We ran r2SCAN+rVV10 on the reaction MoO2Cl2 → MoOCl2* + O* on Ru(0001) with 1 ML of H in fcc hollow sites (1.01 nm² surface unit cell) (remark: not checked against measurements) and found that its reaction energy (from the separated reactants to the adsorbed products, with the surface annealed) is 0.27 eV. When Mo(CO)2* → Mo(CO)* + CO* on Mo(321) precovered with 10.8 N atoms/nm² (1.11 nm² surface supercell) is calculated with RPBE//rev-vdW-DF2 (remark: this method puts whole depositions too far uphill; the surface itself rearranges; the layer rearranges into a higher form than its reference, and a lower one may exist; the layer rearranges into a lower form than its reference; the layer has a lower arrangement that the search missed; the search may have missed a lower arrangement of the layer), the reaction energy (each species adsorbed separately) is -0.26 eV. We ran RPBE//r2SCAN+rVV10 on the reaction O-Hf(C5H5)(NMe2)2* + OH → O-Hf(C5H5)(NMe2)(OH)* + NMe2 (ligand's substitution by a radical; following O-H* + HfCp(NMe2)3 → O-Hf(C5H5)(NMe2)2* + HNMe2; the grafted Hf is bonded to one O of the surface) on silanol-terminated SiO2(101) in the α-cristobalite structure, αOH = 4.9 OH/nm² (single silanols only) (surface cell area 1.63 nm²) (remark: not checked against measurements) and found that its reaction energy (from the separated reactants to the separated products) is -2.14 eV.